{"compound": "ScGaAu2O6", "space_group": "P2/m", "method": "DFT (LDA)", "remark": "doubtful: it includes the strain energy of another functional's geometry", "ΔE_mix vs. Cmmm ScAuO3 and Cmmm GaAuO3 [meV per atom]": 12.09}